DFT results

crystal	symmetry	case	method	remark	result
aqueous reaction H3PO4 + H12N4O2Si4 (SMILES O[Si]1(O)N[SiH2]N[SiH2]N[SiH2]N1) → Si(OH)2(OP(O)(OH)2)(NHSiH2NHSiH2NHSiH2NH2)	-	undissociated molecules at 1 mol/L in pure water, no explicit solvent	r2SCAN-D4/SMD//B3LYP-D4	checked against only a few measurements	Gibbs energy of reaction at 25 °C -63.0 kJ/mol
dissociative ionization of gaseous Al(AsH₃) to Al + AsH₃⁺ + 2 e⁻ by electron impact	-	-	r2SCAN-D4//ωB97X-D3(BJ)	not checked against measurements	thermochemical threshold energy at 0 K 10.05 eV
clean (0001) surface of ruthenium	-	inhibitor layer of 1-hexyne (bound by BuCCH → C6H9* + ½ H2), 1.57 nm² cell	r2SCAN+rVV10	this method missed its lab check on layers' densities and losses	reaction energy per added molecule (from 4.4 to 5.1 per nm²) -1.90 eV; reaction energy per added molecule (from 5.1 to 5.7 per nm²) -2.16 eV; reaction energy per added molecule (from 5.7 to 6.3 per nm²) -1.92 eV; reaction energy per added molecule (from 6.3 to 7 per nm²) 1.43 eV
Hf(NH₂)(HI)I₂* → Hf(NH₂)I₂* + HI* on Hf/N-terminated HfN(100)	-	-	r2SCAN+rVV10//rev-vdW-DF2	the same calculation in rev-vdW-DF2 missed its lab check; the program warned about an electronic state; freeing the products takes more than this barrier; a reactant or product has no intact minimum	activation barrier from the adsorbed reactant 0.17 eV
2H-AlN	-	As_Al center, charge -1, spin 1/2, about Cs symmetry, nucleus: Al with 4 N at 1.83 to 1.91 Å, 3.42 Å from the atom with the most spin, mean of 2 alike	PBEsol on HSE06 geometries	this charge is never the stable one; the isotropic part lacks core polarization	isotropic ²⁷Al hyperfine coupling a -7.51 MHz; axial ²⁷Al hyperfine coupling b (A∥ = a + 2b) 0.49 MHz
amorphous Al₂O₃ at 7.2 OH per nm² with surface O-MoOCl₃* formed via O-H* + MoOCl₄ → O-MoOCl₃* + HCl	-	reaction MoOCl3* + H2 → MoHCl3(OH)*, 1.11 nm² cell, gas at 10 Pa	transition-state theory on optB88-vdW//r2SCAN+rVV10	not checked against measurements; one patch of a glass that a learned potential made; the slab has a lower form; with estimated vibrations	log10 of the rate constant of the reaction from the adsorbed state in s⁻¹ (250 °C) -7.4
a-HfO₂ with OH coverage of 6.7 nm⁻²	-	F atom (bonded to Mo, and to Hf of the surface) of intact adsorbed MoF6, coverage 0.84 per nm²	HSE06 ΔSCF on r2SCAN+rVV10 geometries	not checked against measurements; one small patch, and a learned potential made the glass; partly dissociated, with a bond stretched by over 18%; a bond of the surface opens	core-level F 1s binding-energy shift (relative to F bonded to Mo in gaseous MoF6) -4.13 eV
CH₃CHCH₂(ads) → CH₂CHCH₂(ads) + H(ads) on the Ir(211) surface	-	-	optB88-vdW//rev-vdW-DF2	the same calculation in rev-vdW-DF2 missed its lab check	activation barrier from the adsorbed reactant 0.27 eV; energy of the transition state relative to the gas-phase reactant -1.69 eV
Ni3Pb2S2	R-3m	r2SCAN structure	HSE06 + Boltzmann transport with a constant mean free path	the same calculation in r2SCAN missed its lab check	apparent carrier density from the size of the mean Hall coefficient at 295 K 2.57 ×10²² cm⁻³; Hall mobility at 295 K per nm of mean free path 0.975 cm²/(V s)
Co	P6₃/mmc	randomly located oxygen interstitial defects (O_i), 6.2 per 100 lattice sites, begun with parallel moments, atoms at rest, averaged over directions, two spin channels in parallel	LDA + Kubo-Greenwood on PBEsol geometries	not checked against measurements; spin mixing could raise it	residual resistivity 67.2 μΩ cm; residual resistivity per defect concentration 11 μΩ cm per % of sites
wurtzite GaN with 25% Y on the cation sublattice	-	stress-free, one quasi-random Ga36Y12N48 cell, single domain	DFT-LDA	not checked against measurements	piezoelectric constant e33 1.76 C/m²; piezoelectric constant e31 -0.69 C/m²; piezoelectric constant e15 -0.37 C/m²; piezoelectric constant e31,f of a clamped film -1.55 C/m²
dissociation of adsorbed Rh(CH₂CHCCH₂) into Rh* and CH₂CHCCH₂* on Rh(111)	-	-	r2SCAN+rVV10//rev-vdW-DF2	the same calculation in rev-vdW-DF2 missed its lab check; the saddle has no imaginary mode on a rigid slab; the slab's lower magnetic state isn't used	activation barrier from the adsorbed reactant 0.35 eV
reaction Cu(dmap)2* → Cu(CH3N(CH3)CH2CH(CH2)O)(dmap)* + H* on Al-terminated θ-CuAl2(001)	-	dmap: 1-dimethylamino-2-propoxide	RPBE//rev-vdW-DF2	this method puts whole depositions too far uphill; a bond is so stretched that an adsorbate may be little more than its pieces	reaction energy (each species adsorbed separately) 0.74 eV
amorphous HfO2 on amorphous SiO2	-	O atom (bonded to 1 H at 0.97 Å, 1 Si at 1.71 Å and 1 Hf at 2.21 Å; bonded to the added H; 0.9 Å into the amorphous SiO2 from the interface) at interstitial H (charge +1; 1.7 Å into the amorphous SiO2 from the interface) in a stack	r2SCAN ΔSCF on HSE06 geometries	atoms' shifts narrowly missed their lab check; one small model of the interface	core-level O 1s binding-energy shift (relative to the same atom without the defect) 3.34 eV
dissociative electron capture by Bi(NH₂)₂ in the gas phase giving Bi(NH₂) + NH₂⁻	-	-	ωB97M-V//ωB97X-D3(BJ)	not checked against measurements	thermochemical threshold energy at 0 K 1.31 eV
dissociative electron attachment to gas-phase GaClBr yielding Br⁻ and GaCl	-	-	CCSD(T)//ωB97X-D3(BJ)	not checked against measurements	thermochemical threshold energy at 0 K -1.85 eV
zinc-blende InP	F-43m	Ga on In's site, neutral	PBEsol (partly with r2SCAN force constants) + T-matrix and Boltzmann transport	the same calculation in r2SCAN missed its lab check	threshold defect concentration (lowering the lattice thermal conductivity at 300 K by 10%) 1.4e+19 cm⁻³; threshold defect concentration (lowering the lattice thermal conductivity at 300 K by 50%) 2.3e+20 cm⁻³
diamond cubic Si	-	Hfᵢ center, net spin 2 μB at charge +2 and 3 μB at charge +1	DD-r2SCAN	the spin is unsure; such barriers missed their lab check, and real ones can be far lower	Marcus capture barrier (electron capture at charge +2) 1.93 eV; Marcus capture barrier (hole capture at charge +1) 0.14 eV
COOH adsorbed on Mo(110) precovered with 5.3 Br per nm²	-	1.12 nm² cell	optB88-vdW//rev-vdW-DF2	the same calculation in rev-vdW-DF2 missed its lab check on clean surfaces; the layer rearranges into a higher form than its reference, and a lower one may exist	formation energy (against H2O(g), CH4(g) and H2(g)) 0.88 eV; change in adsorption energy from the clean surface (positive if weaker) 0.36 eV
dissociative electron attachment to gas-phase SiF₂(OSiH₃) yielding F⁻ and SiF(OSiH₃)	-	-	ωB97M-V//ωB97X-D3(BJ)	not checked against measurements	thermochemical threshold energy at 0 K 1.01 eV
methylated a-SiO₂ (SiOCH model, 2.8 Si-CH₃/nm², 1.4 OH/nm²) after the reaction O-H* + MoCl₅ → O-MoCl₄* + HCl	-	H2 adsorbed, 1.45 nm² cell	transition-state theory on optB88-vdW//r2SCAN+rVV10	not checked against measurements; one patch of a glass that a learned potential made; the reference surface relaxed to a lower form; the slab may have a lower form	log10 of the rate constant of molecular desorption in s⁻¹ (150 °C) 12.3; log10 of the rate constant of molecular desorption in s⁻¹ (250 °C) 12.2; log10 of the rate constant of molecular desorption in s⁻¹ (350 °C) 12.1; log10 of the rate constant of molecular desorption in s⁻¹ (450 °C) 12.1
LaGaBi₂ intermetallic	P6/mmm	r2SCAN structure	PBEsol + Boltzmann transport with a constant relaxation time	the same calculation in r2SCAN missed its lab check on Hall coefficients for a constant mean free path; without dispersion, so weakly bound layers or chains may lie too far apart; a component's sign depends on the scattering that is assumed; so anisotropic that a polycrystal's value can lie far from the mean	ordinary weak-field Hall coefficient at 295 K (negative if electron-like) (field along a) -10.1 ×10⁻¹⁰ m³/C; ordinary weak-field Hall coefficient at 295 K (negative if electron-like) (field along c) 21.0 ×10⁻¹⁰ m³/C; ordinary weak-field Hall coefficient at 295 K (negative if electron-like) (averaged over directions) 0.268 ×10⁻¹⁰ m³/C
amorphous ternary oxide containing gallium and zinc in a mole ratio of 1 to 5	-	Zn atom (neighbours O at 1.94, 1.96, 2.00 and 2.09 Å; nearest metal Ga at 2.86 Å; 4.67 Å from the defect) at an O vacancy holding one H (charge 0; as H on metal; the missing O was bonded to 1 Ga and 3 Zn; nearest metals Ga at 1.7 Å, Zn at 2.1 Å, Zn at 2.1 Å, Zn at 2.5 Å and Ga at 3.2 Å)	LAK on r2SCAN geometries	a learned potential made the glass; this form is never the stable one in HSE06	net s spin on the atom (in its PAW sphere) 0.001 electrons; net p spin on the atom (in its PAW sphere) 0.001 electrons; net d spin on the atom (in its PAW sphere) 0.001 electrons
gas-phase reaction RuCl₂(NH₂)⁻ → RuCl₂⁻ + NH₂	-	-	ωB97M-V//ωB97X-D3(BJ)	not checked against measurements	dissociation energy at 0 K 2.10 eV